DFT results

Crystal & Case & Theory & Remark & Bond length N-H [Å] & Bond length N-Si [Å] & Bond length N-Si (to the adsorbate) [Å] & Hydrogen-bond length from H to its acceptor (donated to N) [Å] \\
\hline
β-Si3N4(0001) with 6.0 NH2 and 6.0 NH per nm² & surface N atom (bonded to H and Si, and to Si of the adsorbate; donating an H bond to N; 0.1 Å above the adsorbate-free surface's top heavy atom) beside the adsorbed product of the step N-H* + SiH(NMe2)3 → N-SiH(NMe2)2* + HNMe2, coverage 0.67 per nm² & r2SCAN+rVV10 & the product may have lower forms & 1.02 & 1.73 & 1.71 & 2.13 \\